Simulation summary

Compound, Case, Method, Remark, Hill bulk modulus [GPa], Hill shear modulus [GPa]
Tb-doped polar orthorhombic ZrO2 (Pca2₁) with Tb on 12.5% of cation sites and charge-compensating vacancies on 3.12% of O sites, "stress-free, one quasi-random Zr28Tb4O62 cell", DFT-HSE06, not checked against measurements; a more distorted form of the stress-free polar phase is lower, 200, 90
Pca21 ZrO2 with S replacing 1.56% of the anions, "stress-free, Zr32O63S cell", r2SCAN+rVV10, not checked against measurements, 206, 106
"silver-doped HfO2, monoclinic P21/c polymorph, 6.25% cation-site substitution, 4.69% of O sites vacant as compensation", "stress-free, one quasi-random Hf30Ag2O61 cell", r2SCAN+rVV10, not checked against measurements, 192, 91
tetragonal polymorph of Hf0.75Zr0.25O2 (P42/nmc) with silicon replacing 3.12% of the host cations, "stress-free, one quasi-random Hf23Zr8SiO64 cell", r2SCAN+rVV10, "not checked against measurements; the tetragonal cell is distorted, and is tetragonal only on average; the atoms moved further after the cell was relaxed, which leaves some stress", 196, 57
Ba-doped polar orthorhombic Hf0.75Zr0.25O2 (Pca2₁) with Ba on 6.25% of cation sites and charge-compensating vacancies on 3.12% of O sites, "stress-free, one quasi-random Hf23Zr7Ba2O62 cell", r2SCAN+rVV10, not checked against measurements, 191, 101
"Mg- and W-codoped o-HfO2 (Pca2₁), Mg at 6.25% and W at 6.25% of the cation sublattice", "stress-free, one quasi-random Hf28Mg2W2O64 cell", DFT-PBEsol, not checked against measurements, 200, 104
"polar orthorhombic (Pca21) HfO2 with La on 3.12% of the cation sites, Y on 3.12% of the cation sites and compensating vacancies on 1.56% of the O sites", "stress-free, one quasi-random Hf30LaYO63 cell", DFT (LDA), not checked against measurements, 222, 111
"Sr- and Ta-codoped o-HfO2 (Pca2₁), Sr at 3.12% and Ta at 6.25% of the cation sublattice", "stress-free, one quasi-random Hf29Ta2SrO64 cell", DFT-PBEsol, not checked against measurements, 212, 109
"Y- and V-codoped o-HfO2 (Pca2₁), Y at 6.25% and V at 6.25% of the cation sublattice", "stress-free, one quasi-random Hf28Y2V2O64 cell", DFT-PBEsol, not checked against measurements, 185, 92
"Mg- and W-codoped o-HfO2 (Pca2₁), Mg at 3.12% and W at 3.12% of the cation sublattice", "stress-free, one quasi-random Hf30MgWO64 cell", DFT-r2SCAN, not checked against measurements, 205, 112
polar orthorhombic Hf0.75Zr0.25O2 (space group 29) with a cation-site Ti fraction of 6.25%, "stress-free, one quasi-random Hf23Zr7Ti2O64 cell", DFT-r2SCAN, not checked against measurements, 189, 109
"lanthanum-doped Hf0.25Zr0.75O2, monoclinic P21/c polymorph, 12.5% cation-site substitution, 3.12% of O sites vacant as compensation", "stress-free, one quasi-random Zr21Hf7La4O62 cell", r2SCAN+rVV10, not checked against measurements, 169, 80
"strontium and tungsten co-doped Hf0.5Zr0.5O2, monoclinic P21/c polymorph, 3.12% and 3.12% of cation sites respectively", "stress-free, one quasi-random Hf15Zr15SrWO64 cell", r2SCAN+rVV10, not checked against measurements, 166, 95
polar orthorhombic (Pca21) HfO2 with Y on 3.12% of the cation sites and H on 1.56% of the anion sites, "stress-free, one quasi-random Hf31YO63H cell", DFT-PBEsol, not checked against measurements, 218, 110
"Sr- and Nb-codoped o-ZrO2 (Pca2₁), Sr at 6.25% and Nb at 12.5% of the cation sublattice", "stress-free, one quasi-random Zr26Nb4Sr2O64 cell", DFT-r2SCAN, not checked against measurements, 172, 87
"polar orthorhombic (Pca21) Hf0.5Zr0.5O2 with Gd on 12.5% of the cation sites, Si on 6.25% of the cation sites and compensating vacancies on 3.12% of the O sites", "stress-free, one quasi-random Hf13Zr13Gd4Si2O62 cell", DFT-PBEsol, not checked against measurements; a more distorted form of the stress-free polar phase is lower, 182, 81